First-principles data

MnPt4PdAs (P4/mmm), neutral palladium vacancy defect (VPd), vs. pure elements, 28 atoms/cell; DFT (r2SCAN); formation energy: 1.5 eV